{"compound": "CoNi₂Zn(100) surface", "space_group": "I4/mmm, no. 139", "system": "thickness t = 5.3 Å", "method": "r²SCAN+rVV10", "magnetic moment [μB/atom]": 0.75}
{"compound": "Fe₃Pt", "space_group": "P6₃/mmc, no. 194", "method": "PBEsol", "magnetic moment [μB/atom]": 2.01, "expt.": "Fe3Pt (Cu3Au (L1_2) type, ordered, Pm-3m): saturation moment per atom = 2.2 μB (extrapolated to 0 K, magnetization)"}
{"compound": "VMn₂Al₅(100) surface", "space_group": "I4/mmm, no. 139", "system": "thickness t = 7.6 Å", "method": "r2SCAN", "remark": "doubtful", "magnetic moment [μB/atom]": 0.77}
{"compound": "Cr₂Pd₂Ag₃Au", "space_group": "Fmmm, no. 69", "method": "PBEsol", "magnetic moment [μB/atom]": 1.05}
{"compound": "Mg₂TiAu₃", "space_group": "P4/mmm, no. 123", "method": "mBEEF", "magnetic moment [μB/atom]": 0.22}
{"compound": "YScCr₂O₈", "space_group": "I-4m2, no. 119", "method": "r2SCAN", "magnetic moment [μB/atom]": 0.17}
{"compound": "LaRuSbO₆(11-20) surface", "space_group": "P312, no. 149", "system": "thickness t = 10.5 Å", "method": "HSE06", "magnetic moment [μB/atom]": 0.11}
{"compound": "Cu₃Nb₂O₈(001) surface", "space_group": "P-1, no. 2", "system": "thickness t = 17.3 Å", "method": "r²SCAN+D3(BJ)", "remark": "not the ground state", "magnetic moment [μB/atom]": 0.23}